Formula  System  Method  Remark  Effective correlation energy U for defect charge q = 0 [eV]
interstitial H near the interface of SiO2 on 4H-SiC(11-20)  2.2 Å into the amorphous SiO2 from interface 1, bonded to 1 O at charge +1, bonded to 1 O at charge -1  TASK  one site in one model; includes a wider rearrangement of the stack; the defect moves or rebonds away from this site; the H stays a proton, with its electrons on the stack's own atoms; its depth differs with its charge; the same calculation in HSE06 missed its lab check  -2.53